Simulation summary

Within HSE06 ΔSCF on r2SCAN+rVV10 geometries, a surface Si atom (bonded to 3 Si, and to O of the adsorbate; 2.0 Å below the adsorbate-free surface's top heavy atom) beside reacted N2O (turned into CH3N2O (with CH3 from the slab, on Si)) on CH3–Si(111) with 100% coverage of the atop sites (areal coverage of 0.87 per square nanometer) (remark: other products may be lower) is found to have an EB(Si 2p3/2) (adsorbate-free surface E_vac = 0, calibrated to one experimental line) of 104.05 eV and a Si 2p3/2 BE shift from the substrate signal of 0.91 eV.
Within r2SCAN ΔSCF on r2SCAN+rVV10 geometries, a surface Si atom (bonded to 3 N, and to N of the adsorbate; 0.2 Å below the adsorbate-free surface's top heavy atom; one of 2 alike) beside reacted SiMe2(NMe2)2 (split into C6H17N2Si (on N and Si) and H (on N)) on clean β-Si3N4(0001) surface (areal coverage of 0.67 per square nanometer) (remark: its lab check passed, but had no case like this; the surface is metastable, as it has a lower form; other products may be lower) is found to have an EB(Si 2p3/2) (adsorbate-free surface E_vac = 0, calibrated to one experimental line) of 107.52 eV, a Si 2p3/2 BE shift from the substrate signal of 0.71 eV, an initial-state contribution to the Si 2p3/2 core-level shift relative to the substrate peak of 0.74 eV and a core-hole screening contribution to the Si 2p3/2 BE shift relative to the substrate signal of -0.03 eV.
A surface Si atom (bonded to 3 Ge, and to C of the adsorbate; 0.4 Å below the adsorbate-free surface's top heavy atom) beside reacted GaMe3 (split into C2H6Ga (on Ge) and CH3 (on Si)) on adsorbate-free (100) surface of Si0.5Ge0.5 with p(2×2)-ordered tilted dimers (areal coverage of 0.82 per square nanometer) was studied in PBEsol ΔSCF on r2SCAN+rVV10 geometries (remark: its lab check passed, but had no case like this; one random arrangement of the alloy; other products may be lower), where its EB(Si 2p3/2) (adsorbate-free surface E_vac = 0, calibrated to one experimental line) equals 104.39 eV and its Si 2p3/2 BE shift from the substrate signal equals 0.09 eV.